Computed values

Q: What does TASK give for Si on C's site near the interface of nitrided SiO2 on 4H-SiC(11-20) (6.8 Å into the 4H-SiC from interface 2, at a site bonded to 4 Si) (remark: one site in one model; the same calculation in HSE06 missed its lab check)?
A: The effective correlation energy U_eff at charge state +1 is 0.41 eV.